Simulation summary

[r2SCAN] Zr3Zn2Ga (Cmmm): n(Ga 4p) per atom summed over filled states = 2.6, band center ε_4p − E_F of occupied Ga states = -2.47 eV
[r2SCAN] RbGeSbO5 (Pna2_1, #33): n(Sb 5s) per atom summed over filled states = 0.7, VBM-referenced center of mass of the occupied Sb 5s partial DOS = -8.02 eV, n(Sb 5p) per atom summed over filled states = 1.1, VBM-referenced center of mass of the occupied Sb 5p partial DOS = -4.50 eV, n(O 2p) per atom summed over filled states = 5.1, VBM-referenced center of mass of the occupied O 2p partial DOS = -1.96 eV
[r²SCAN+rVV10] C11H16ClN5O2 (Cc, #9): n(C 2p) per atom summed over filled states = 2.6, VBM-referenced center of mass of the occupied C 2p partial DOS = -5.78 eV, n(H 1s) per atom summed over filled states = 0.7, VBM-referenced center of mass of the occupied H 1s partial DOS = -5.51 eV, n(O 2p) per atom summed over filled states = 4.4, VBM-referenced center of mass of the occupied O 2p partial DOS = -3.90 eV
[r2SCAN] PdSrBaSi3 (Fmmm, #69): n(Ba 5p) per atom summed over filled states = 6.0, band center ε_5p − E_F of occupied Ba states = -13.30 eV, n(Pd 4d) per atom summed over filled states = 9.4, band center ε_4d − E_F of occupied Pd states = -3.05 eV, n(Si 3p) per atom summed over filled states = 3.3, band center ε_3p − E_F of occupied Si states = -2.61 eV
[r²SCAN+rVV10] MoW7Se16 (P-6m2, #187): n(W 5d) per atom summed over filled states = 5.0, VBM-referenced center of mass of the occupied W 5d partial DOS = -3.21 eV, n(Mo 4d) per atom summed over filled states = 5.3, VBM-referenced center of mass of the occupied Mo 4d partial DOS = -3.00 eV, n(Se 4p) per atom summed over filled states = 4.2, VBM-referenced center of mass of the occupied Se 4p partial DOS = -3.74 eV
[r2SCAN] Sn4Ni2Sc3 (C2/m, #12): n(Sn 5p) per atom summed over filled states = 3.1, band center ε_5p − E_F of occupied Sn states = -3.01 eV
[r2SCAN] Hg2CdO2(SeO4) (P-1): n(Hg 5d) per atom summed over filled states = 9.7, VBM-referenced center of mass of the occupied Hg 5d partial DOS = -5.22 eV, n(Cd 4d) per atom summed over filled states = 9.9, VBM-referenced center of mass of the occupied Cd 4d partial DOS = -6.30 eV, n(Se 4p) per atom summed over filled states = 1.4, VBM-referenced center of mass of the occupied Se 4p partial DOS = -5.90 eV
[r2SCAN] Gd2Fe12P7 (Pm): n(P 3p) per atom summed over filled states = 3.9, band center ε_3p − E_F of occupied P states = -5.21 eV
[r2SCAN] RhCrHf2 (P4/mmm, #123): n(Hf 5d) per atom summed over filled states = 3.0, band center ε_5d − E_F of occupied Hf states = -2.48 eV, n(Cr 3d) per atom summed over filled states = 5.1, band center ε_3d − E_F of occupied Cr states = -1.66 eV, n(Rh 4d) per atom summed over filled states = 8.3, band center ε_4d − E_F of occupied Rh states = -3.35 eV
[r²SCAN+U] Np2RbCl11 (Ibam, #72): n(Rb 4p) per atom summed over filled states = 6.0, VBM-referenced center of mass of the occupied Rb 4p partial DOS = -9.16 eV, n(Np 6d) per atom summed over filled states = 2.4, n(Np 5f) per atom summed over filled states = 3.7, VBM-referenced center of mass of the occupied Np 5f partial DOS = -1.32 eV, n(Cl 3p) per atom summed over filled states = 5.2
[r2SCAN] In2CuSbO6 (R3, #146): n(Cu 3d) per atom summed over filled states = 9.7, band center ε_3d − E_F of occupied Cu states = -0.56 eV, n(In 5s) per atom summed over filled states = 0.6, band center ε_5s − E_F of occupied In states = -7.28 eV, n(In 5p) per atom summed over filled states = 0.7, band center ε_5p − E_F of occupied In states = -5.60 eV
[r²SCAN+rVV10] La2OTe2 (Ibam, #72): n(La 5d) per atom summed over filled states = 1.6, VBM-referenced center of mass of the occupied La 5d partial DOS = -3.06 eV, n(La 4f) per atom summed over filled states = 0.2, VBM-referenced center of mass of the occupied La 4f partial DOS = -2.09 eV, n(O 2p) per atom summed over filled states = 4.7, VBM-referenced center of mass of the occupied O 2p partial DOS = -3.87 eV